DFT results

1. SnSi2Ge3 (Cmc21, #36): DFT-PBE B0 63 GPa
2. TiO2 (P3121), neutral H interstitial, 27-atom cell: r²SCAN+D3(BJ)-ATM total spin magnetic moment of the cell 0.926 μ_B, largest local magnetic moment (spin contribution) 0.181 μ_B
3. Mg3Au(0001) surface (P63/mmc, #194), 12.7 Å film: revPBE+D3(BJ) workfunction 3.22 eV
4. W2MoS3Se3, P_Se center (site 3 of 3) in a sheet, 16.7% P: DFT-r2SCAN (remark: doubtful) workfunction 5.66 eV
5. AgCuSnSe3(010) surface (Cm, #8), 4.1 Å film: DFT-PBEsol calculated electronic band gap 0.60 eV
6. NaLi7B4O10 (P1, #1): DFT-r2SCAN (remark: doubtful: it includes the strain energy of another functional's geometry) ΔHf -2.37 eV per atom
7. SnSi2N4 (P21/m, #11): DFT-PBEsol volume 12.3 Å³/atom
8. TiTaAl4 (Amm2, #38), neutral V_Al center (site 2 of 4), 36-atom cell, from the pure elements: PET-MAD-S 1.6 (machine-learned potential) energy of formation 1.58 eV
9. MgAu2PbSn2 (R3m, #160), In_Pb center, 1 in 4: DFT-PBEsol DOS near EF (about ±0.4 eV) 0.380 states/eV per atom
10. Ti4Ni4Si3Ge (Pm): RPBE DOS near EF (about ±0.4 eV) 0.558 states/eV per atom
11. Li2TaNbO6 (R3), neutral Nb-on-Li antisite (site 1 of 2), 40-atom cell: DFT-PBE mean radial shift ⟨Δr⟩ of the defect's first neighbours (negative if inward) -0.010 Å, maximum change in position of a host atom 0.233 Å
12. NiCu4(10-11) surface (R-3m, #166), 4.3 Å film: DFT-PBEsol surface energy per unit area 2.03 J m-2
13. Ti3Cr2N5 (C2/m, #12): DFT-r2SCAN unit-cell edge length a 9.753 Å, lattice parameter b 2.984 Å, length of lattice vector c 7.284 Å, ρ_calc 5.708 g/cm³, average nearest-neighbour interatomic distance 2.076 Å, β (conventional cell) 119.3 °
14. zincblende GaAs(110) surface, 8.1 Å film: HSE06@PBE E_vac − E_CBM 3.66 eV; vs measured: electron affinity = 4.07 eV (single crystal, (110) face, photoelectric threshold minus gap)
15. MgCd3S2Te2 (R3m), (11-20) surface, 10.8 Å film: DFT-PBE (remark: doubtful: it includes the strain energy of another functional's geometry) surface energy per unit area 0.24 J m-2
16. TiVP2S6 (C2, #5), atomically thin sheet, 1 layer: PBE+D3(BJ) (remark: doubtful) calculated electronic band gap 0.00 eV
17. TiAu2(100) surface (I4/mmm, #139), 8.5 Å film: DFT-PBEsol net magnetic moment μ 0.18 Bohr magnetons per atom
18. Sc3BiO4Se2 (Amm2, #38): DFT-HSE06 (remark: doubtful: it includes the strain energy of another functional's geometry) alloy formation enthalpy from the I4/mmm parent compounds Bi2O2Se and Sc2O2Se 33.56 meV/atom
19. ZnSiN2 (R3m, #160), Al_Si center, 1 in 7: DFT-PBEsol unit-cell edge length a 3.059 Å, length of lattice vector c 15.54 Å, mean distance between the dopant and the closest atom 1.796 Å, change in cell volume per atom 0.327 %
20. Al4P3As (I-42m), neutral O interstitial, under -0.5% of biaxial strain in the (001) plane, 40-atom cell, from the pure elements: r²SCAN+rVV10 (remark: doubtful: it includes the strain energy of another functional's geometry) energy of formation -2.08 eV
21. B4PN3 (P-43m, #215), neutral V_P center, 64-atom cell: DFT (LDA) (remark: doubtful) total spin magnetic moment of the cell 0.192 μ_B, largest local magnetic moment (spin contribution) 0.016 μ_B
22. WCu (P4/mmm), neutral Cu-on-W antisite, under -3% of biaxial strain in the (001) plane, 32-atom cell, W-rich: optB88-vdW (remark: doubtful: it includes the strain energy of another functional's geometry) energy of formation -0.83 eV
23. PdNiGe2(100) surface (Pmn21, #31), 7.1 Å film: DFT-PBEsol surface energy per unit area 1.56 J m-2
24. SrAl4 (I4/mmm): DFT-r2SCAN volume 22.1 Å³/atom